Compound  System  Theory  Result
monoclinic ZrO2, space group P21/c, doped with beryllium (6.25% of cation sites) and containing 3.12% compensating oxygen vacancies  fully relaxed, single Zr30Be2O62 SQS  r²SCAN+rVV10  effective coordination number of Be 3.0; mean bond length of Be 1.559 Å; effective coordination number of Zr 6.6; mean bond length of Zr 2.135 Å; effective coordination number of O 3.1; mean bond length of O 2.081 Å
monoclinic HfO2, space group P21/c, doped with beryllium (9.38% of cation sites) and containing 4.69% compensating oxygen vacancies  fully relaxed, single Hf29Be3O61 SQS  r²SCAN+rVV10  effective coordination number of Be 3.0; mean bond length of Be 1.553 Å; effective coordination number of Hf 6.5; mean bond length of Hf 2.116 Å; effective coordination number of O 3.0; mean bond length of O 2.037 Å